| Crystal | Space group | Functional | Shear modulus of elasticity [GPa] | E [GPa] | Poisson's ratio | Crystal density [g/cm³] | Bulk modulus (K) [GPa] | Elastic anisotropy (universal index) | measured |
|---|---|---|---|---|---|---|---|---|---|
| SrAlO4B | Pccn, No. 56 | r2SCAN | 27.7 | 73.0 | 0.32 | 3.27 | 62.7 | 1.6 | - |
| YHfFe4 | F-43m | r2SCAN | 71.9 | 181 | 0.26 | 8.77 | 124 | 0.10 | - |
| C16H12O2 | P21, No. 4 | r2SCAN+rVV10 | 5.3 | 14.1 | 0.32 | 1.39 | 12.4 | 2.0 | - |
| LiBC4O8 | Pnma | r2SCAN | 13.7 | 33.1 | 0.21 | 2.03 | 18.7 | 1.0 | - |
| Ca3(AsO4)2 | R-3m | r2SCAN | 19.8 | 56.0 | 0.41 | 4.05 | 104 | 37 | Ca3(AsO4)2 (phase not stated): density 3.62 g/cm³ (described as amorphous powder) |
| LaAu3F12 | R-3c | r2SCAN | 10.4 | 28.3 | 0.36 | 5.98 | 29.8 | 2.5 | - |
| PdNi4Ti | F-43m, No. 216 | r2SCAN | 101 | 262 | 0.29 | 8.98 | 208 | 0.03 | - |
| Zn3RhSr4 | Pmm2, No. 25 | r2SCAN | 13.7 | 35.5 | 0.30 | 4.53 | 29.0 | 1.2 | - |
| Zr9TiIn2 | P4/mmm | r2SCAN | 48.7 | 125 | 0.29 | 6.84 | 98.7 | 0.91 | - |
| RhZrSr | P4/nmm, No. 129 | r2SCAN | 17.5 | 46.8 | 0.33 | 5.77 | 37.5 | 2.0 | - |
| Sn6V6Lu | P6/mmm, No. 191 | r2SCAN | 87.2 | 214 | 0.23 | 8.35 | 130 | 0.06 | - |
| C10H12N4OS | P-1, No. 2 | r2SCAN+rVV10 | 7.3 | 18.8 | 0.29 | 1.52 | 13.0 | 5.5 | - |
| Cu4O3 | I41/amd, No. 141 | r2SCAN | 23.1 | 65.6 | 0.42 | 6.06 | 132 | 4.0 | density 6.04 g/cm³ (paramelaconite, tetragonal) |
| TcLiKCl6 | P-31c, No. 163 | r2SCAN+rVV10 | 8.2 | 21.4 | 0.30 | 2.51 | 17.2 | 2.0 | - |
| GaSc4S2 | Cmcm, No. 63 | r2SCAN | 49.3 | 125 | 0.27 | 3.80 | 90.5 | 0.68 | - |
| Pd2RhFe | P4mm, No. 99 | r2SCAN | 59.5 | 161 | 0.36 | 10.8 | 185 | 2.1 | - |